{"compound": "HfSe2", "space_group": "P63mc", "method": "rVV10", "lowest zone-center optical phonon frequency (negative if imaginary) [cm-1]": 16.46}
{"compound": "CoNi3Pd2", "space_group": "P2/m", "method": "HSE06 hybrid DFT", "remark": "doubtful", "lowest zone-center optical phonon frequency (negative if imaginary) [cm-1]": 74.83}